First-principles data

BaFeO$_3$ (space group C2/m) / r2SCAN+U / formation enthalpy: -2.12 eV/atom
Cs$_5$Co$_2$O$_7$ (space group Fmm2) / r2SCAN+U / ρ: 4.30 g cm⁻³
RbSc2HTe2 (space group P4/mmm) / r2SCAN+rVV10 / ρ: 4.49 g cm⁻³ / energy above the convex hull of competing phases: 26 meV per atom / cohesive energy per atom: 3.92 eV/atom / N(E$_F$): 0.23 per eV per atom
RbLuBr$_4$ (space group I4$_1$/a) / GGA-PBE / mean atomic volume: 41.6 Å3/atom
BaCaTiO$_4$ (space group P2$_1$/m) / GGA-PBE / net magnetic moment μ: 0.00 Bohr magnetons per atom
ScPtAl (space group P63/mmc) / r²SCAN / mean atomic volume: 17.1 Å3/atom
U$_4$BeSi$_3$ (space group Cmc2$_1$) / r²SCAN / net magnetic moment μ: 0.00 Bohr magnetons per atom
K$_2$Mn(BO$_3$)$_2$ (space group R$\bar{3}$m) / r2SCAN+rVV10 / ρ: 3.39 g cm⁻³ / energy above the convex hull of competing phases: 59 meV per atom / cohesive energy per atom: 5.52 eV/atom
HgHfF$_6$ (space group R$\bar{3}$) / HSE / net magnetic moment μ: 0.00 Bohr magnetons per atom
SbH$_2$AsO$_6$ (space group P1) / r2SCAN+rVV10 / theoretical minimum direct band gap: 3.11 eV
NaLiThTeO$_6$ (space group P4$_2$/m) / r²SCAN / net magnetic moment μ: 0.00 Bohr magnetons per atom
V$_4$Mn$_3$Cu (space group Im$\bar{3}$m) / r²SCAN / ρ: 6.73 g cm⁻³ / energy above the convex hull of competing phases: 84 meV per atom / cohesive energy per atom: 4.12 eV/atom / N(E$_F$): 0.62 per eV per atom
LiCdIn$_2$P$_3$ (space group I$\bar{4}$m2) / r²SCAN / theoretical minimum direct band gap: 0.79 eV
Na$_2$Cd (space group Ibam) / r2SCAN+rVV10 / formation enthalpy: 0.01 eV/atom
TlAgSe (space group Pnma) / optB86b-vdW / ρ: 8.92 g cm⁻³ / energy above the convex hull of competing phases: -15 meV per atom [experimental value: density 8.93 g/cm³ (TiNiSi type, X-ray diffraction)]
cubic CsK$_2$Sb, compare: elements / DFT-LDA / V$_{LDA}$: 36.19 Å3/atom / formation energy in the local density approximation: -0.496 eV/atom
Ra$_4$Ba$_2$Au$_3$As$_3$ (space group I4/mmm) / HSE / theoretical band gap E$_g$: 0.97 eV
AgNiF$_3$ (space group P6$_3$/mmc) / GGA-PBE / maximum local magnetic moment: 1.62 μB / saturation magnetization: 0.00 T / energy of the lowest non-ferromagnetic order relative to the ferromagnetic state: -2 meV per magnetic atom
TlMnF$_4$ (space group C2/c) / r2SCAN+rVV10 / ρ: 6.32 g cm⁻³ / energy above the convex hull of competing phases: -40 meV per atom / cohesive energy per atom: 4.19 eV/atom
Ba2PbWO6 (space group I4/m) / HSE / theoretical minimum direct band gap: 3.08 eV
NiFeF$_6$ (space group P$\bar{1}$) / r2SCAN+U / ρ: 4.08 g cm⁻³
Rb$_3$LiPb$_2$O$_6$ (space group C2/m) / r2SCAN+rVV10 / B$_0$: 76 GPa
Hg2CuTi-type Mn$_2$CoGa / GGA-PBE / mean atomic volume: 12.0 Å3/atom
CrO2(OH) (space group P1) / r²SCAN / net magnetic moment μ: 0.00 Bohr magnetons per atom